Calculated properties

Crystal & Space group & Case & Method & Remark & Result \\
\hline
Sc$_{5}$AlN$_{6}$ & C2/m & substitutional manganese impurity at the scandium site (site 1 of 3), 1 in 15 & DFT (LDA) & doubtful & substitution energy 3.8 eV \\
In$_{6}$P$_{2}$As$_{3}$Sb & Cm & - & DFT (r2SCAN) & - & density ρ 5.317 g cm⁻³; average nearest-neighbor distance 2.613 Å; cell parameter a 7.469 Å; length of lattice vector b 12.94 Å; c 7.094 Å; β angle of the conventional unit cell 90.00 ° \\
ZrSiC$_{2}$ & P6$_{3}$mc & substitutional lanthanum impurity at the zirconium site, 1 in 8 & DFT-PBE & doubtful: it includes the strain energy of another functional's geometry & substitution energy 2.8 eV \\
LaCu$_{2}$Ge$_{2}$ & I4/mmm & substitutional aluminum impurity at the germanium site, 1 in 10 & DFT-PBE & - & substitution energy 0.3 eV \\
Li2SbNbO6 & Amm2 & (010) surface, 6.6 Å film & PW91 & - & E$_{vac}$ − E$_{VBM}$ 7.7 eV \\
B2 ScAl & Pm-3m & (110) surface, 11.8 Å film & RPBE & - & DOS within ~0.2 eV of E$_{F}$ 0.586 states/eV per atom \\
Hg$_{3}$STe$_{2}$ & P3m1 & - & HSE06+D3(BJ) & - & computed band gap E$_{g}$ 0.0 eV \\
In3PAsSb & Imm2 & (100) surface, 4.4 Å film & vdW-DF-cx & - & E$_{vac}$ − E$_{VBM}$ 4.7 eV \\
CdHgS2 & R3m & neutral Cd vacancy, 28-atom cell & AM05 & doubtful & M$_{tot}$ per cell 0.442 μB; highest spin magnetic moment among all atomic sites 0.041 μB \\
Na2CuInP2 & - & (001) film, about 7 Å thick & r2SCAN+D3(BJ) & - & E$_{vac}$ − E$_{VBM}$ 2.3 eV \\
BN & P-6m2 & two-dimensional (2D) nanosheet, 5 layers & HSE06@PBE & - & E$_{vac}$ − E$_{VBM}$ 6.6 eV \\
Cd$_{5}$HgS$_{3}$TeSe$_{2}$ & Pm & - & PBE+rVV10L & doubtful: it includes the strain energy of another functional's geometry & ΔH$_{f}$ -0.5 eV atom⁻¹ \\